DFT results

Measurements on unstrained LiNbO3 (R3c) find a refractive index of 2.2 (at 1060 nm, 298 K). According to G0W0+BSE, ferroelectric LiNbO3 (R3c) (+1.2% uniaxial strain along [0001]) has a binding energy of the lowest direct exciton of 0.721 eV, an energy of the lowest bright exciton of 5.086 eV and a refractive index at 589 nm with excitons of 2.283.